According to GGA-PBE, LuKSTe in No. 160 has an enthalpy of formation of -1.57 eV per atom.

According to vdW-DF-cx, AlGaO3 in No. 8 has an enthalpy of formation of -2.56 eV per atom.

According to PBE+D3(BJ), LiGeH3O3 in Pna21 has an enthalpy of formation of -1.11 eV per atom.

According to GGA-PBE, GeSnC2 in No. 160 has an enthalpy of formation of 0.70 eV per atom.